DFT results

(100)-oriented SbTb surface in Fm3̄m, top layer SbTb, then SbTb | r2SCAN+rVV10 | electron work function 4.16 eV
Hf₂S₆Ti in C2/m, niobium atom occupying a titanium lattice site (NbTi) | r2SCAN+rVV10 with HSE06 band edges | zero-phonon energy for hole capture at a centre of charge 0 0.92 eV | Franck-Condon shift d_FC for capture of a hole by a center of charge 0 0.31 eV | mean phonon energy of the q → q + 1 hole-capture transition with q = 0 36 meV | lower bound to the Huang-Rhys S factor for hole capture at a centre in charge state 0 8.6 | classical activation barrier to radiationless hole capture at a centre of charge 0 0.30 eV | E_em (radiative h⁺ capture, initial charge 0) 0.61 eV
Ca₀.₅Y₀.₅B₆ in Pm3̄m, random-alloy phase | r2SCAN meta-GGA | alloy formation energy relative to the end members -9.1 meV per atom | Ω (regular solution model) -0.254 eV per shared site | volumetric mass density 3.10 g/cm³ | relative excess volume V^E/V_Vegard -0.3 %
(001)-oriented C₁₆H₆O₈Zn₂ surface in C2/c, top layer 2 H, then Zn, from the bulk band edges | HSE06 hybrid DFT | EA 3.30 eV
bixbyite In2O3 in Ia-3, C on O's site next to Si on In's site | HSE06 hybrid DFT (remark: C_O–Si_In(+3) has rearranged away from the named sites; at or just beyond a band edge in HSE06) | (3+/0) defect level above the top of the valence band 2.83 eV | (3+/0) defect level below the bottom of the conduction band -0.22 eV
Nd(SO4)(OH) in P21/c, La on Nd's site, in the growth that favours it most | r2SCAN with HSE06 band edges (remark: further charges may be stable) | formation energy (charge 0, Fermi level at VBM) 0.00 eV
(100)-oriented ordered Mg₀.₅Zn₀.₅O surface in Pna2₁, top layer MgZnO₂, then MgZnO₂, from the bulk band edges | r2SCAN meta-GGA | EA 3.37 eV
BaF₄Mg in Cmc2₁, magnesium interstitial (Mgᵢ) | DD-RSH-CAM (remark: further charges may be stable) | (2+/0) defect level above the top of the valence band 11.20 eV | (2+/0) defect level below the bottom of the conduction band 2.03 eV
CrITe in Pmmn | r2SCAN+rVV10 | enthalpy of formation -0.53 eV/atom
MgTaIr2 in I4/mmm, (112) surface, ending in MgTaIr2 over MgTaIr2 | r2SCAN meta-GGA | electron work function 4.42 eV
ordered inverse spinel Mg₂O₄Ti, neutral titanium-site vacancy (VTi), Ti-rich | r2SCAN meta-GGA | change in total magnetic moment 0.0 μ_B
monoclinic Ga₂O₃, zirconium atom occupying a gallium lattice site adjacent to a sulfur atom occupying an oxygen lattice site (ZrGa–SO) | HSE06 hybrid DFT (remark: S_O–Zr_Ga(+5) may not be converged; the host may rearrange around S_O–Zr_Ga(+5); shallow levels aren't counted) | highest stable charge state q_max 5 e
I₄Nb in Cmc2₁, niobium-site vacancy (VNb) | r2SCAN+rVV10 with HSE06 band edges (remark: further charges may be stable) | number of unpaired electrons in the +1 charge state 0.00 | number of unpaired electrons in the -1 charge state 2
In₅RbS₈ in C2/m, indium-on-sulfur antisite defect (InS), site 4i at 0.26 0 0.35 | HSE06 hybrid DFT (remark: further charges may be stable) | (3+/1+) defect level above the top of the valence band 1.64 eV | (3+/1+) defect level below the bottom of the conduction band 0.69 eV | (1+/1-) defect level above the top of the valence band 2.30 eV | (1+/1-) defect level below the bottom of the conduction band 0.04 eV | (1-/3-) defect level above the top of the valence band 2.30 eV | (1-/3-) defect level below the bottom of the conduction band 0.03 eV
ordered Ga₀.₈Al₀.₂Sb in R3m, silicon atom occupying a gallium lattice site (SiGa), site 3a at 0 0 0.6, in the growth that favours it most | r2SCAN+rVV10 with HSE06 band edges | E_form (E_F at midgap) 0.78 eV
HLuS₂ in Cmc2₁ | r2SCAN+rVV10 | E_above_hull 27 meV per atom | atomisation energy per atom 4.77 eV/atom | volumetric mass density 4.61 g/cm³
SrY2O4 in Fd-3m, self-trapped hole | r2SCAN meta-GGA | stabilisation energy of the self-trapped state 0.41 eV | energy level above the valence band maximum 1.39 eV | structural distortion energy ΔE_dist 0.98 eV
(110)-oriented GeLi₂O₃ surface in Cmc2₁, top layer LiO, then LiGeO | r2SCAN meta-GGA | surface energy 1.00 J m-2
(101̄1)-oriented Al₅Ba₅Si surface in P6̄m2, top layer BaAl, then 2 Ba | r2SCAN meta-GGA | electron work function 2.14 eV
SmOs4B4 in P42/n, (001) surface, ending in Os2B2 over Sm | r2SCAN meta-GGA | isotropic part of the surface stress tensor (positive for tension) 2.6 N/m
CsNS2O4F2 in P21/c, (10-1) surface, ending in O over N | r2SCAN meta-GGA | energy of filled surface states above the top of the valence band 0.14 eV | isotropic part of the surface stress tensor (positive for tension) 0.1 N/m
B₂C₂Mg in Cmce, aluminum atom occupying a carbon lattice site (AlC), site 16g at 0.12 0.17 0.22 | r2SCAN with HSE06 band edges (remark: further charges may be stable) | (3+/2+) defect level above the top of the valence band 0.81 eV | (3+/2+) defect level below the bottom of the conduction band 1.08 eV | (2+/1+) defect level above the top of the valence band 1.09 eV | (2+/1+) defect level below the bottom of the conduction band 0.80 eV | (1+/0) defect level above the top of the valence band 1.84 eV | (1+/0) defect level below the bottom of the conduction band 0.05 eV
CuInS₄Si in I4̄ | r2SCAN with HSE06 band edges | p-type limit of E_F − E_V 0.39 eV | n-type Fermi-level limit below the conduction band edge 0.71 eV
CuAl3P2Se2 in P-4m2, (114) surface, ending in CuAl3P2Se2 over CuAl3P2Se2 | r2SCAN meta-GGA | surface energy 0.75 J m-2